Computed values

With r2SCAN, we obtain for Ba5O(PO4)3 in P63/m a shear modulus of 29 GPa and a Young's modulus of 76 GPa.

Calculations on Li12Cu5MgAl15Se7S25 in P1 with r2SCAN yield a shear modulus of 25 GPa and a Young's modulus of 64 GPa.

Calculations on Sn5Te6 in R-3m with r2SCAN yield a shear modulus of 10 GPa and a Young's modulus of 28 GPa.

With r2SCAN, we obtain for CsCa2W2ReO12 in C2/c a shear modulus of 18 GPa and a Young's modulus of 48 GPa.

Calculations on SrAs2O6 in P63/mcm with r2SCAN yield a shear modulus of 63 GPa and a Young's modulus of 161 GPa.

With r²SCAN+rVV10, we obtain for Cs2RbCuWTeS4 in P21/m a shear modulus of 6 GPa and a Young's modulus of 15 GPa.

With r2SCAN, we obtain for Cu4In4PTe7 in F-43m a shear modulus of 18 GPa and a Young's modulus of 50 GPa.

Calculations on IrIn3 in I-4 with r2SCAN yield a shear modulus of 11 GPa and a Young's modulus of 31 GPa.

With r2SCAN, we obtain for Tb5ZrN6 in P63/mmc a shear modulus of 124 GPa and a Young's modulus of 304 GPa.

With r²SCAN+rVV10, we obtain for Th3As4 in Pnma a shear modulus of 41 GPa and a Young's modulus of 106 GPa.

With r2SCAN, we obtain for AlNbN2 in P63mc a shear modulus of 124 GPa and a Young's modulus of 321 GPa.

With r²SCAN+rVV10, we obtain for SrSiO3 (strontium metasilicate) in Cmcm a shear modulus of 46 GPa and a Young's modulus of 116 GPa.

Calculations on Ni5Ga2Al in Cmmm with r2SCAN yield a shear modulus of 79 GPa and a Young's modulus of 209 GPa.

Calculations on RbTa3Mo6Si18N36 in P-6 with r2SCAN yield a shear modulus of 46 GPa and a Young's modulus of 114 GPa.

With r²SCAN+rVV10, we obtain for CdIn4P4S in R3m a shear modulus of 30 GPa and a Young's modulus of 78 GPa.

Calculations on Ca4MnSi3 in I4/mcm with r2SCAN yield a shear modulus of 35 GPa and a Young's modulus of 84 GPa.

Calculations on NiRhIr2Pt2 in P2/m with LDA yield a shear modulus of 135 GPa and a Young's modulus of 357 GPa.

With r²SCAN+rVV10, we obtain for MgGe2Te3 in P-3m1 a shear modulus of 35 GPa and a Young's modulus of 87 GPa.

With PBEsol, we obtain for Ti8Pt8Si7As in F-43m a shear modulus of 69 GPa and a Young's modulus of 184 GPa.

With r²SCAN+rVV10, we obtain for La4Re6O19 in I23 a shear modulus of 71 GPa and a Young's modulus of 181 GPa.

With r²SCAN+rVV10, we obtain for CsDyMgSe3 in Cmcm a shear modulus of 18 GPa and a Young's modulus of 45 GPa.

With r2SCAN, we obtain for Ti2TaB6 in R-3m a shear modulus of 259 GPa and a Young's modulus of 594 GPa.

With r²SCAN+U+rVV10, we obtain for ilmenite cadmium titanate a shear modulus of 58 GPa and a Young's modulus of 157 GPa. Experiment gives CdTiO3 (perovskite, Pnma) a shear modulus of 98 GPa (isotropic aggregate value).

With r2SCAN, we obtain for Co2NiPt3 in Cmmm a shear modulus of 104 GPa and a Young's modulus of 272 GPa.